Formula  Space group  Case  Method  Result
Ag2ScInS4  I-4  +1.2% shear strain between [001] and [100]  DFT-PBEsol  lowest optical phonon at the zone centre (negative if imaginary) 31.07 cm⁻¹; mean electronic relative permittivity 7.163; long-wavelength refractive index (mean over directions) 2.676
BaBeGeO4  Cm  -  DFT-r2SCAN  volume 14.4 Å³ per atom
Pb2InNbO6  Fm-3m  -  DFT (LDA)  calculated band gap 2.53 eV
ZrSiC2  P3m1  +1.2% biaxial strain in the (0001) plane  QSGW  calculated smallest direct gap 1.501 eV
fluorite-type CoSi2  Fm-3m  -  AM05  density of states within about 0.2 eV of the Fermi level 0.343 states/eV per atom; mean Fermi velocity 7.506 10⁵ m/s
IrIn2  I4/mcm  -  PET-OMat-S (machine-learned potential)  lowest optical phonon at the zone centre (negative if imaginary) 66.71 cm⁻¹
Mo2IrRh  P4/mmm  +2.4% biaxial strain in the (001) plane, other dimensions held  r2SCAN-L  calculated band gap 0.00 eV
In2GaAsSb2  P3m1  +1.5% biaxial strain in the (0001) plane  SevenNet-0+D3(BJ) (machine-learned potential)  lowest optical phonon at the zone centre (negative if imaginary) 21.61 cm⁻¹
Cd2HgZnTe4  R3m  -  DFT-PBEsol  energy of formation -0.31 eV per atom
In3Ga3AlP7  R3m  -  DFT-r2SCAN  mean electron mass 0.13 electron masses
stannite Cu2ZnGeS4  I-42m  -  DFT-HSE06  volume 18.9 Å³ per atom
Co5Ni  P4/mmm  -  SevenNet-0 (machine-learned potential)  volume 10.8 Å³ per atom